DFT results

interstitial H near the interface of HfO2 on GaN(0001), 3.9 Å into the amorphous HfO2 from interface 1, the Ga face, (0001), of GaN against HfO2, bonded to 1 O at charge +1, bonded to 3 Hf at charge -1 by r²SCAN (remark: one site in one model; shallow levels aren't counted; includes a wider rearrangement of the stack) => charge state stable throughout the band gap of GaN 1 e
Ga dangling bond with N_3 back-bonding and an added H, near the SiO2-on-GaN(1-100) interface, distance from interface 2 into the GaN: 0.7 Å by HISS (remark: one site in one model; shallow levels aren't counted; a lower structure may be missing; a form with H as a separate proton is probably lower) => charge state stable throughout the band gap of GaN 0.00 e